Simulation summary

[Boltzmann equation in r²SCAN] As4 Be1 Cd1 Si2 (space group I-4): κL anisotropy (max/min) at room temperature from the r²SCAN phonon BTE = 1.23, lattice thermal conductivity along the least conductive direction at room temperature (BTE, r2SCAN) = 14.47 W/(m K), average frequency-normalised phonon broadening at room temperature at the r2SCAN level = 0.5 %, average lattice thermal conductivity at room temperature from the Boltzmann transport equation with r2SCAN = 16.66 W/(m K)
[Boltzmann equation in r²SCAN] Fe1 Mn1 O6 Y2 (space group P2_1/c) (remark: without scattering by electrons or spins): κL anisotropy (max/min) at room temperature from the r²SCAN phonon BTE = 1.30, lattice thermal conductivity along the least conductive direction at room temperature (BTE, r2SCAN) = 3.62 W/(m K), Tr(κL)/3 (r2SCAN, T = 300 K) = 4.08 W/(m K)
[Boltzmann equation in r²SCAN] As2 P1 Sr1 (space group C2/m) (remark: without scattering by electrons): κL anisotropy (max/min) at room temperature from the r²SCAN phonon BTE = 2.03, lattice thermal conductivity along the least conductive direction at room temperature (BTE, r2SCAN) = 1.82 W/(m K), Tr(κL)/3 (r2SCAN, T = 300 K) = 2.75 W/(m K)
[Boltzmann equation in r²SCAN] Mg2ZnTe3 (space group Cc): κL anisotropy (max/min) at room temperature from the r²SCAN phonon BTE = 1.12, lattice thermal conductivity along the least conductive direction at room temperature (BTE, r2SCAN) = 10.25 W/(m K), mean relative phonon linewidth at room temperature (BTE, r2SCAN) = 0.90 %, Tr(κL)/3 (r2SCAN, T = 300 K) = 10.7 W/(m K)
[Boltzmann equation in r²SCAN+rVV10] ordered CdSn0.5Si0.5P2 (space group I-4): κL anisotropy (max/min) at room temperature from the r²SCAN phonon BTE = 1.19, lattice thermal conductivity along the least conductive direction at room temperature (BTE, r2SCAN) = 10.72 W/(m K), mean relative phonon linewidth at room temperature (dispersion-corrected r2SCAN) = 1.0 %, average lattice thermal conductivity at room temperature from the Boltzmann transport equation with r2SCAN = 12.04 W/(m K)
[Boltzmann equation in r²SCAN] Ag3HfTe4 (space group P-43m) (remark: without scattering by electrons; metallic, and in good metals electrons carry most of the heat; the lattice part leaves out scattering by electrons, so may be too high): κL anisotropy (max/min) at room temperature from the r²SCAN phonon BTE = 1.00, lattice thermal conductivity along the least conductive direction at room temperature (BTE, r2SCAN) = 1.06 W/(m K), average lattice thermal conductivity at room temperature from the Boltzmann transport equation with r2SCAN = 1.06 W/(m K)
[Boltzmann equation in r²SCAN+rVV10] Cu2 Se1 Sn1 Te3 Zn1 (space group Cm) (remark: without scattering by electrons): κL anisotropy (max/min) at room temperature from the r²SCAN phonon BTE = 1.15, lattice thermal conductivity along the least conductive direction at room temperature (BTE, r2SCAN) = 7.27 W/(m K), average lattice thermal conductivity at room temperature from the Boltzmann transport equation with r2SCAN = 7.92 W/(m K)
[Boltzmann equation in r²SCAN] Mn1 O4 Pd1 (space group P2_1/c) (remark: without scattering by spins): κL anisotropy (max/min) at room temperature from the r²SCAN phonon BTE = 1.60, lattice thermal conductivity along the least conductive direction at room temperature (BTE, r2SCAN) = 25.32 W/(m K), Tr(κL)/3 (r2SCAN, T = 300 K) = 32.2 W/(m K)
[Boltzmann equation in r²SCAN] Hf1 Mo1 Sb4 (space group Cm) (remark: without scattering by electrons): κL anisotropy (max/min) at room temperature from the r²SCAN phonon BTE = 1.15, lattice thermal conductivity along the least conductive direction at room temperature (BTE, r2SCAN) = 6.84 W/(m K), average lattice thermal conductivity at room temperature from the Boltzmann transport equation with r2SCAN = 7.40 W/(m K), r²SCAN κl,avg at room temperature and grain size d = 20 nm = 2.6 W/(m K)
[Boltzmann equation in r²SCAN] Al7 N8 Y1 (space group Cm): κL anisotropy (max/min) at room temperature from the r²SCAN phonon BTE = 1.10, lattice thermal conductivity along the least conductive direction at room temperature (BTE, r2SCAN) = 39.14 W/(m K), mean relative phonon linewidth at room temperature (BTE, r2SCAN) = 0.40 %, Tr(κL)/3 (r2SCAN, T = 300 K) = 41.0 W/(m K)
[Boltzmann equation in r²SCAN] SrLaZnRuO6 (space group Pc) (remark: without scattering by spins): κL anisotropy (max/min) at room temperature from the r²SCAN phonon BTE = 1.29, lattice thermal conductivity along the least conductive direction at room temperature (BTE, r2SCAN) = 2.63 W/(m K), Tr(κL)/3 (r2SCAN, T = 300 K) = 3.02 W/(m K)